Formula & Space group & Method & Remark & Result \\
\hline
Sr2Ir4InGe3 & P-4m2 & PBEsol & - & enthalpy of formation -0.52 eV atom⁻¹ \\
NaAlSe$_2$ & #122 & PBEsol & without LO-TO splitting & highest phonon wavenumber at q = 0 (without LO–TO splitting) 377 1/cm \\